{"compound": "am-InGaZnO4", "system": "H atom (neighbours Zn at 1.72 Å (which has 3 O), Zn at 1.72 Å (4 O); nearest O at 2.55 and 2.61 Å) at an O vacancy holding two H (charge 0; as two H on metals; the missing O was bonded to 1 Ga and 3 Zn; nearest metals Zn at 1.7 Å, Zn at 1.9 Å, Zn at 2.5 Å, Ga at 3.1 Å and In at 3.4 Å)", "method": "r2SCAN meta-GGA", "remark": "such values missed their lab check, which had only other elements; a learned potential made the glass; the sign means little, as η is near 1", "²H C_Q [MHz]": -0.032, "electric field gradient asymmetry parameter": 0.99}